First-principles data

HoBr3 (C2/m) by r2SCAN+rVV10 -> mh* (3° from c*) 0.75 m0, hole effective mass at 3° from the a axis 3.2 m0, hole eff. mass (b direction) 6.5 m0